Calculated properties

Within WC, Fe2Co3Pt3 [#166] is found to have a density of states within about 0.2 eV of the Fermi level of 0.984 states/eV per atom, a spin polarisation near the Fermi level of -65.38 % and a largest spin moment on one atom of 2.843 μB. chalcopyrite MgSiP2 (-1.6% uniaxial strain along [001]) was studied in GGA-PBE, where its mean electron effective mass equals 0.36 electron masses. Within PBE+D3(BJ), BiVSe4 [#187] (+1.5% biaxial strain in the (0001) plane) is found to have a strain normal to the (0001) plane of -1.364 %. Within GGA-PBE, an atomically thin sheet of ZrS2 is found to have a lattice constant a of 3.679 Å, a mean distance to the nearest neighbour of 2.571 Å, a height between the outermost atoms of 2.897 Å, a shortest distance from Zr to its first shell of neighbours of 2.571 Å and a longest distance from Zr to its first shell of neighbours of 2.571 Å. cinnabar-type CdTe [#154] (on the lattice of HgTe) was studied in GGA-PBE, where its mean distance to the nearest neighbour equals 2.934 Å and its mean distance from the Cd site to its 2 nearest neighbours equals 2.934 Å. Within GGA-PBE, CsLaS2 [R-3m] (+2% biaxial strain in the (0001) plane) is found to have a volume of 34 Å³ per atom. Within GGA-PBE, In3Sb [#25] (-3.6% biaxial strain in the (100) plane, other dimensions held) (remark: doubtful) is found to have a density of states within about 0.2 eV of the Fermi level of 0.481 states/eV per atom, a mean Fermi velocity of 7.755 10⁵ m/s and an energy relative to the unstrained cell of 20.84 meV/atom. alpha-CaAlF5 (+4.5% shear strain between [001] and [010]) was studied in SevenNet-0 (machine-learned potential), where its energy relative to the unstrained cell equals 4.412 meV/atom and its shear stress equals 2.308 GPa. Within EAM (force field), AlCu [#187] (+1.6% biaxial strain in the (0001) plane) (remark: doubtful: it relaxed to a cell whose proportions differ from the given one's by over 8%) is found to have a lowest optical phonon at the zone centre (negative if imaginary) of 126.4 cm⁻¹. Within GGA-PBEsol, TlInTe5 [#5] is found to have a bulk modulus of 19 GPa. graphite (C) [#194] (-0.5% biaxial strain in the (0001) plane) was studied in rev-vdW-DF2, where its strain normal to the (0001) plane equals -0.103 %. Within r²SCAN, ordered TiW0.5Mo0.5C2 [#12] is found to have a shortest distance from Ti to its first shell of neighbours of 2.158 Å and a longest distance from Ti to its first shell of neighbours of 2.170 Å. Al4PAs2Sb [Pmm2] (+2% biaxial strain in the (001) plane) was studied in r²SCAN, where its energy relative to the unstrained cell equals 6.470 meV/atom and its mean in-plane stress, positive in tension equals 2.155 GPa. Within HSE, ordered Hf0.5Ti0.5SiO4 [#119] is found to have a calculated band gap of 4.2 eV. Within GGA-PBEsol, Cd2ZnSe3 [#119] (remark: without LO-TO splitting) is found to have a highest zone-center phonon frequency of 205 cm⁻¹. HfRuMoN3 [#107] was studied in MACE-MPA-0 (machine-learned potential) (remark: doubtful: it relaxed to a cell whose proportions differ from the given one's by over 8%), where its formation energy equals -0.6 eV per atom.